DFT results

GGA-PBEsol gives Co3Fe2Ni3 (Pmmm, no. 47) (+3% equibiaxial strain in (001)) (remark: doubtful) an energy relative to the unstrained structure of 11.82 meV/atom.